{"compound": "La₆HfO₁₂", "space_group": "R3̄", "method": "DFT-r2SCAN", "magnetic moment [μB per atom]": 0.11}
{"compound": "PrTiN₂", "space_group": "Pmmn", "method": "DFT-r2SCAN", "remark": "4f moments left out", "magnetic moment [μB per atom]": 0.00}
{"compound": "LaCF", "space_group": "C2/m", "method": "DFT-r2SCAN", "magnetic moment [μB per atom]": 0.00}
{"compound": "cubic NaWO₃", "method": "DFT-r2SCAN", "magnetic moment [μB per atom]": 0.00}
{"compound": "TaRuP", "space_group": "Pnma", "method": "DFT-r2SCAN", "magnetic moment [μB per atom]": 0.00}
{"compound": "LaNi2GeAs", "space_group": "I4mm", "method": "DFT-r2SCAN", "magnetic moment [μB per atom]": 0.00}
{"compound": "Dy₃P₂Se", "space_group": "P3̄m1", "method": "DFT-r2SCAN", "remark": "4f moments left out", "magnetic moment [μB per atom]": 0.00}
{"compound": "MoTeSe", "space_group": "P-3m1", "method": "HSE06+D3", "magnetic moment [μB per atom]": 0.00}
{"compound": "La₅Pd₂Al₃", "space_group": "Cmcm", "method": "DFT-r2SCAN", "magnetic moment [μB per atom]": 0.00}
{"compound": "AgVOF₄", "space_group": "P2₁/c", "method": "HSE06+D3", "magnetic moment [μB per atom]": 0.00}
{"compound": "GaSiTe₃", "space_group": "P3̄1m", "method": "HSE06+D3", "magnetic moment [μB per atom]": 0.00}
{"compound": "CuIn3P2S2", "space_group": "Fmm2", "method": "DFT-r2SCAN", "magnetic moment [μB per atom]": 0.00}